Computed values

crystal	space group	theory	shear modulus [GPa]	Young's modulus [GPa]
Mg3HgFe4P16O48	P2, No. 3	r2SCAN+U	37	93
In11VW12O48	Cmmm, No. 65	r2SCAN+U	93	243
GdInO3	P6_3/mmc, No. 194	r2SCAN	61	162
In7Ga24VN32	P-43m, No. 215	r2SCAN	91	234
TmRhZn	Pnma, No. 62	r2SCAN	34	93
CaBeO2	I-42d, No. 122	r2SCAN	56	149
Y5Al3C4	P4/mbm, No. 127	r2SCAN+rVV10	79	191
SrPd5Sb3	Cmcm, No. 63	r2SCAN	23	65
PdAl2	Fm-3m, No. 225	r2SCAN	39	105
Pt3In2Bi	P6/mmm, No. 191	r2SCAN+rVV10	20	56
ScCrC2	Pnma, No. 62	PBEsol	116	299
SrZr(BO3)2	R-3	r2SCAN+rVV10	49	129
TiO(SO4)	C2/c, No. 15	r2SCAN+rVV10	50	124
LaCoSi3	I4mm, No. 107	r2SCAN+rVV10	77	192
Fe3Co3Sn2	Pmmm, No. 47	r2SCAN	80	204
Lu2CdO4	Fd-3m, No. 227	r2SCAN	56	147